Calculated properties

[PBEsol ΔSCF on r2SCAN+rVV10 geometries] clean NiSi(010) surface (indexed in Pnma with b as the shortest axis), surface Ni atom (bonded to 5 Si, and to Cl of the adsorbate; level with the adsorbate-free surface's top heavy atom) beside reacted SnCl4 (split into Cl2Sn (on Ni and Si) and 2 × Cl (on Si)), coverage 0.89 per nm² (remark: its lab check passed, but had no case like this; the thin slab distorts; the surface is metastable, as it has a lower form; its calibration, in a metal, may not carry over; other products may be lower): Ni 2p3/2 core-level binding energy relative to E_F (calibrated against one experimental peak) = 852.53 eV
[PBEsol ΔSCF on r2SCAN+rVV10 geometries] clean NiAl(110) slab, surface Ni atom (bonded to 6 Al and 4 Ni, and to O of the adsorbate; 0.2 Å below the adsorbate-free surface's top heavy atom) beside reacted O3 (split into 3 × O (on Al and Ni)), coverage 1.08 per nm² (remark: its lab check passed, but had no case like this; other products may be lower): Ni 2p3/2 core-level binding energy relative to E_F (calibrated against one experimental peak) = 852.52 eV, Ni 2p3/2 chemical shift referenced to the substrate's own Ni 2p3/2 line = -0.35 eV
[r2SCAN ΔSCF on r2SCAN+rVV10 geometries] bare Ni(100), surface Ni atom (bonded to 8 Ni; level with the surface's top heavy atom; one of 16 alike) (remark: its calibration, in a metal, may not carry over; about the mean of a spin-split line): Ni 2p3/2 core-level binding energy relative to E_F (calibrated against one experimental peak) = 851.55 eV